Computed values

TaPt6In [P4/mmm] by r²SCAN → interband part of Im ε(ω) at a photon energy of 3 eV 22, interband part of Im ε(ω) at a photon energy of 5 eV 8.2
Ti4AuC3 [P63/mmc] by r²SCAN → interband part of Im ε(ω) at a photon energy of 3 eV 14, interband part of Im ε(ω) at a photon energy of 5 eV 10
Cu2ZrTe2Se [C2/m] by r²SCAN → interband part of Im ε(ω) at a photon energy of 0.5 eV 4.8, interband part of Im ε(ω) at a photon energy of 0.75 eV 2.9, interband part of Im ε(ω) at a photon energy of 1 eV 4.2, interband part of Im ε(ω) at a photon energy of 1.25 eV 5.7, interband part of Im ε(ω) at a photon energy of 1.5 eV 5.2, interband part of Im ε(ω) at a photon energy of 2 eV 7.8
MgAg4Al2 [I4/mmm] by r²SCAN → interband part of Im ε(ω) at a photon energy of 3 eV 10, interband part of Im ε(ω) at a photon energy of 5 eV 3.0
TaZn3Ga3 [R-3m] by r²SCAN → interband part of Im ε(ω) at a photon energy of 0.5 eV 37, interband part of Im ε(ω) at a photon energy of 0.75 eV 34, interband part of Im ε(ω) at a photon energy of 1 eV 18, interband part of Im ε(ω) at a photon energy of 1.25 eV 11, interband part of Im ε(ω) at a photon energy of 1.5 eV 11, interband part of Im ε(ω) at a photon energy of 2 eV 12
Ca2AlSn [P21/m] by r²SCAN → interband part of Im ε(ω) at a photon energy of 3 eV 12, interband part of Im ε(ω) at a photon energy of 5 eV 6.4
Ca2Pd3Sb2 [C2/m] by r²SCAN → interband part of Im ε(ω) at a photon energy of 3 eV 8.4, interband part of Im ε(ω) at a photon energy of 5 eV 6.0
LaYCo4P4 [P4/mmm] by r²SCAN → interband part of Im ε(ω) at a photon energy of 0.5 eV 53, interband part of Im ε(ω) at a photon energy of 0.75 eV 32, interband part of Im ε(ω) at a photon energy of 1 eV 21, interband part of Im ε(ω) at a photon energy of 1.25 eV 16, interband part of Im ε(ω) at a photon energy of 1.5 eV 15, interband part of Im ε(ω) at a photon energy of 2 eV 13